Simulation summary

## a-Al₂O₃ (7.2 OH/nm²), reaction O-[C3H9Si]* + Mo(MeCp)(CO)2(NO) → O-Mo(CO)2(NO)* + [C3H9Si]MeCp (Mo(MeCp)(CO)2(NO) = dicarbonyl(methylcyclopentadienyl)(nitrosyl)molybdenum) at a full inhibitor layer of (dimethylamino)trimethylsilane (bound by SiMe3(NMe2) + H* → SiC3H9* + C2H7N; 2.7 per nm²), less one molecule per cell,, supercell area of 1.11 nm²
r²SCAN+rVV10 results
remark: one patch of a glass that a learned potential made; the slab has a lower form
reacting Si-C distance at the transition state: 2.28 Å
reacting Mo-O distance at the transition state: 2.22 Å
reacting Si-O distance at the transition state: 1.84 Å
TS Mo–C distance (reacting, shortest of 5): 2.44 Å
rTS(Mo–C), longest of 5 reacting contacts: 3.11 Å

## Mo(NH₂)Cl₅* → Mo(NH₂)Cl₄* + Cl* on the Mo/N-terminated β-Mo₂N(001) surface
optB88-vdW//rev-vdW-DF2 results
remark: the same calculation in rev-vdW-DF2 missed its lab check
activation energy from the adsorbed reactant: 0.23 eV

## aqueous Si(OSiH₃)₂(NH₂)-OSiH₃ + HF + H₃O⁺ reaction (Si–O cleavage, silicon oxynitride cluster model), associative mechanism, 3 additional explicit waters, preformed etchant complex at 1 mol/L
B3LYP-D4/C-PCM results
remark: this method missed its lab check; probably overstates the barrier, as another protonated group would leave first
ΔG(lower → upper point) at T = 25 °C using the barrier-determining pair from ωB97M-V: 41.1 kJ mol⁻¹

## pristine Pt(111), reaction MoCl5 → MoCl4* + Cl* at a full inhibitor layer of 3-hexyne (bound by hexyne → C6H9* + ½ H2; 3.0 per nm²), 1.67 nm² surface unit cell, gas-phase pressure of 10 Pa
transition-state theory on r²SCAN+rVV10 results
remark: not checked against measurements; a surface atom is drawn up, over an unknown barrier; an unconfirmed saddle; each molecule is taken to wait as the bound ion; the adsorbed precursor is ionized, so this holds only at about one per cell; with estimated vibrations
activation energy of the reaction from the adsorbed state, from the local Arrhenius slope at 400 °C: 2.43 eV
log10(A / s⁻¹) for the reaction from the adsorbed state at 400 °C: 11.9
log10 k_fwd (k_fwd in s⁻¹, adsorbed reactant) at 400 °C: -6.3
log10(r_fwd / s⁻¹) per site at 400 °C, reverse reaction neglected: -7.4

## Cu monomer on Co(0001) with a quarter of the first-layer atoms replaced by W
RPBE results
remark: the same calculation in r2SCAN+rVV10 missed its lab check on metal adatoms; the added element's arrangement is assumed
E_ads (vs. isolated atom, negative = bound): -2.818 eV

## α-quartz SiO2 (P3221), interstitial B, charge -1, atom: B with 1 O at 1.31 Å and 2 Si at 1.96 to 1.98 Å, part of the defect
r²SCAN ΔSCF results
remark: such values missed their lab check, which had only other elements
B 1s XPS chemical shift vs. B on the Si site (q = -1): -3.29 eV
B 1s BE shift due to initial-state effects, relative to the B-on-Si defect at q = -1: -2.11 eV
final-state contribution to the B 1s core-level shift relative to B on the Si site in charge state -1: -1.18 eV

## molecular H₂ interstitial defect in low-density a-InGaZnO₄ (5.53 g/cc), EF at the CBM, relative to H₂ gas
hybrid DFT (HSE06) results
remark: a learned potential made the glass; not checked against measurements
σ(E_form) over void-adjacent sites (intact H₂, q = 0): 0.06 eV

## gas-phase reaction Sn(NMe2)3 → Sn(NMe2)2 + NMe2
a collision-limit estimate on CCSD(T)//PBE0-D3(BJ) results
remark: not checked against measurements
upper-bound log10 k(p→∞) at 200 °C, with k in s⁻¹: 10.6
upper-bound log10 k(p→∞) at 300 °C, with k in s⁻¹: 12.1

## amorphous Ta2O5 with 4.7 OH per nm², carrying the product of O-H* + Ru(dmbd)(CO)3 → O-Ru(CO)3(dmbd·H)*, H2 adsorbed, supercell area of 1.27 nm²
r²SCAN+rVV10 results
remark: not checked against measurements; one patch of a glass that a learned potential made; the precursor's own reaction is doubtful; the slab has a lower form
adsorption energy of the intact molecule, negative when bound: -0.11 eV

## Ir (Fm-3m, #225), compression ∥ [110], all other σij = 0
DFT (r2SCAN) results
remark: past the first instability in r2SCAN
true stress in compression at 19% strain: 177.2 GPa
true stress in compression at 20% strain: 191.8 GPa
true stress in compression at 22% strain: 235.4 GPa

## non-crystalline HfO₂ confined between the (001) faces of two Ti₃AlC electrodes, O atom (bonded to 4 Hf at 2.01 to 2.48 Å; 4.2 Å into the amorphous HfO2 from the electrode's outer plane) in a stack
r²SCAN ΔSCF results
remark: atoms' shifts narrowly missed their lab check; one small model of the interface; the stack's own moments are left out; the oxide's binding energies are probably too high
Fermi-level-referenced O 1s binding energy (calibrated with one measured line): 531.59 eV

## LiPtAl₂ (Fm-3m, #225), geometry optimized at the r²SCAN level
r²SCAN with spin–orbit coupling + Boltzmann transport with a constant mean free path results
remark: not checked against measurements
orbital contribution to the transverse MR ratio (3-axis avg., B·λ = 100 T·nm): 0.35 %
orbital contribution to the transverse MR ratio (3-axis avg., B·λ = 1000 T·nm): 17 %
orbital Δρ/ρ (B ∥ I, three-axis average, Bℓ = 100 T nm): 0.27 %
orbital Δρ/ρ (B ∥ I, three-axis average, Bℓ = 1000 T nm): 10 %

## BCl(AsH₃) + Cl⁺ + 2e⁻ channel in the electron ionization of gas-phase BCl₂(AsH₃)
B2GP-PLYP-D3(BJ)//ωB97X-D3(BJ) results
remark: not checked against measurements; a ligand is only loosely held, with no true bond
0 K thermochemical limit for the reaction: 16.79 eV

## gas-phase dissociative ionization e⁻ + SeCl(OMe) → Se(OMe) + Cl⁺ + 2 e⁻
CCSD(T)//ωB97X-D3(BJ) results
remark: not checked against measurements
0 K thermochemical limit for the reaction: 15.52 eV

## the gas-phase dissociative ionization e⁻ + Co(SiH3)(CO)3 → Co(CO)3 + SiH3⁺ + 2 e⁻
r²SCAN-D4//ωB97X-D3(BJ) results
remark: not checked against measurements; the double hybrid and the other functionals disagree
0 K thermochemical limit for the reaction: 10.65 eV

## surface reaction Ni(CH₃CH(CH₃)NC(CH₂)NCH(CH₃)CH₃)(ads) → Ni(ads) + CH₃CH(CH₃)NC(CH₂)NCH(CH₃)CH₃(ads) on NiSi₂(111) (Si termination)
optB88-vdW//rev-vdW-DF2 results
remark: the same calculation in rev-vdW-DF2 missed its lab check; no saddle was found on the path
ΔE_max of the proposed path vs. adsorbed reactant: 0.23 eV

## gas-phase EI fragmentation CrOF₃ + e⁻ → [CrF₃]⁺ + O + 2e⁻
PBE0-D3(BJ)//ωB97X-D3(BJ) results
remark: not checked against measurements
0 K thermochemical limit for the reaction: 14.89 eV

## nitrogen incorporated in place of oxygen in an amorphous oxide of In, Ga and Zn in the atomic ratio 4:1:1, O site, d(In–O) = 2.08, 2.12, 2.13 Å in the defect-free cell
HSE06 (relaxed in HSE06) results
remark: a learned potential made the glass; not checked against measurements, and a related check on crystals missed; one site in one model
reaction energy for filling the oxygen vacancy with ½N₂ (charge state 0 → -1, Fermi level at the CBM, negative if favorable): 1.76 eV
reaction energy for filling the oxygen vacancy with ½N₂ (charge state +2 → -1, Fermi level at the CBM, negative if favorable): 2.08 eV

## clean NiSi(010) (Pnma setting, b the shortest axis), Cl atom (in ClSi; bonded to Si) of reacted SiCl2 (split into ClSi (on Ni and Si) and Cl (on Si)), coverage 0.89 × 10¹⁴ cm⁻²
RPBE ΔSCF on r²SCAN+rVV10 geometries results
remark: not checked against measurements; the thin slab distorts; the surface is metastable, as it has a lower form; other products may be lower
Cl 2p3/2 XPS chemical shift referenced to Cl bonded to Si in the free SiCl₂ molecule after addition of the adsorbate-free surface's work function: -2.96 eV

## beta-Si₃N₄, Oᵢ, charge state -2, free-carrier scattering neglected, defect concentration 1 × 10²⁰ cm⁻³, directionally averaged
PBEsol (partly with r²SCAN force constants) + T-matrix and Boltzmann transport results
remark: the same calculation in r2SCAN missed its lab check on dopants that give free carriers; the defect's scattering is probably a little low; this method makes the pure crystal's conductivity far too high
phonon thermal conductivity at 300 K including only the defect's force-constant perturbation and not its mass: 103 W/mK

## Cu (Fm-3m, #225), B-C interstitial pair, supercell of 108 sites, pair distance 3.87 Å, 1 shared host neighbour, B with 6 and C with 6 neighbouring Cu
DFT (r2SCAN) results
remark: not checked against measurements; the lone B has another site of nearly the same energy
binding energy of the complex (positive if association is favoured): 0.135 eV

## gaseous SnH3(OH), name: trihydrido(hydroxo)tin
binary-encounter-Bethe (BEB) theory on Hartree-Fock orbitals with an ωB97M-V threshold results
remark: not checked against measurements
σ_ion (total, electron impact, 12 eV): 0.144 Å²
σ_ion (total, electron impact, 15 eV): 0.912 Å²
σ_ion (total, electron impact, 20 eV): 2.46 Å²
σ_ion (total, electron impact, 30 eV): 4.68 Å²
σ_ion (total, electron impact, 50 eV): 6.31 Å²
σ_ion (total, electron impact, 70 eV): 6.61 Å²

## OH-terminated disordered RuO₂ layer on Ru(0001) at 3.8 OH/nm², modelling native ruthenium oxide, inhibitor layer of aniline (bound by aniline + OH* → C6H6N* + H2O), supercell area of 1.57 nm²
r²SCAN+rVV10 results
remark: this method missed its lab check on layers' densities and losses; one patch of a glass that a learned potential made; sensitive to the site
incremental reaction energy per molecule from 0 to 0.6 molecules per nm²: -0.81 eV
incremental reaction energy per molecule from 0.6 to 1.3 molecules per nm²: -0.86 eV
incremental reaction energy per molecule from 1.3 to 1.9 molecules per nm²: -0.77 eV
incremental reaction energy per molecule from 1.9 to 2.5 molecules per nm²: -0.43 eV

## CuAl₂ (I4/mcm, #140), interstitial Cl diffusion, parallel to [001], where diffusion is fastest
PBEsol + harmonic transition-state theory on rescaled r²SCAN geometries and vibrations results
remark: not checked against measurements; most of the impurity would be trapped at vacancies, so a measured diffusivity would be lower
common logarithm of the diffusion constant in m² s⁻¹ at 100 °C: -17.5
common logarithm of the diffusion constant in m² s⁻¹ at 400 °C: -12.5
common logarithm of the diffusion constant in m² s⁻¹ at 800 °C: -10.2
apparent activation energy of the diffusion coefficient at 400 °C: 0.83 eV
log₁₀[D₀/(m² s⁻¹)] at 400 °C: -6.3

## p(2×2) asymmetric-dimer reconstruction of clean Si(100), surface Si atom (bonded to 3 Si, and to Cl of the adsorbate; 0.4 Å below the adsorbate-free surface's top heavy atom; one of 2 alike) beside intact adsorbed AlMeCl2, coverage 0.85 × 10¹⁴ cm⁻²
r²SCAN+rVV10 results
remark: at best metastable, as a reacted form is lower
length of the shortest silicon–silicon bond: 2.36 Å
length of the longest silicon–silicon bond: 2.40 Å
interatomic distance of the Si-Cl bond (substrate to adsorbate): 2.36 Å

## amorphous Ga2O3, 22 non-hydroxyl O atoms (those within 4 Å of the defect) at an O vacancy holding two H (charge +2; as one H on metal and a hydroxyl; the missing O was bonded to 3 Ga; nearest metals Ga at 1.8 Å, Ga at 1.9 Å, Ga at 2.4 Å, Ga at 3.1 Å and Ga at 3.5 Å)
DFT (r2SCAN) results
remark: not checked against measurements; a learned potential made the glass; without the cell's charged background, about 0.2 eV higher per unit of positive charge
initial-state ⟨EB(defect) − EB(no defect)⟩ for the O 1s level of the same atoms: 0.14 eV

## EtNH2 adsorbed on hydroxylated anatase TiO2(001), with 4.7 terminal OH per nm², coverage 0.78 per nm², reacted: C2H8N (with H from the surface, unbound)
r²SCAN+rVV10 results
remark: not checked against measurements; the real surface's reconstruction is left out; other products may be lower
adsorption energy of the reacted state relative to the gas-phase molecule (negative if exothermic): -1.29 eV

## S on Se's site in free-standing monolayer 2H-WSe2
dielectric-dependent range-separated hybrid r²SCAN results
ground-state charge for electron chemical potential at midgap: 0.00 e
lone stable charge state: 0.00 e

## RuAl (110) surface, bare before adsorption, with 4.0 × 10¹⁴ N atoms/cm² adsorbed, reaction N(g) → N(surface), cell area 1.00 nm²
RPBE//r²SCAN+rVV10 results
remark: r2SCAN+rVV10 missed its lab check; r2SCAN+rVV10's magnetism here may be an artefact
average ΔE of reaction over the coverage range from zero to the present coverage: -5.40 eV

## gas-phase dissociative ionization e⁻ + SiH3(SiMe3) → SiH2(SiMe3)⁺ + H + 2 e⁻
CCSD(T)//ωB97X-D3(BJ) results
remark: not checked against measurements
0 K thermochemical limit for the reaction: 10.85 eV

## WOCl on W(110)
RPBE//rev-vdW-DF2 results
remark: the same calculation in rev-vdW-DF2 missed its lab check
E_ads (negative if bound): -5.34 eV
E_f (vs. W(s), HCl(g), H₂O(g), H₂(g)): -1.95 eV

## rutile SnO₂ (P4₂/mnm, #136), Al_Sn, lowest formation energy configuration for each q
HSEsol results
remark: not checked against measurements
relaxation volume in charge state +1 with the Fermi level at the valence band maximum: -5.3 Å3
trace of the relaxation volume tensor for q = +1, EF at the CBM: 3.2 Å3